Simulation summary

Rh₃PtAl₄ (space group Pmmm, #47) | LDA (VWN) | calculated band gap 0.0 eV
NaSbSe₂ (space group R3̄m, #166) | HSE06 hybrid DFT | calculated band gap 1.1 eV; vs expt.: NaSbSe2 (Fm-3m): band gap 1.3 eV (298 K, approximate)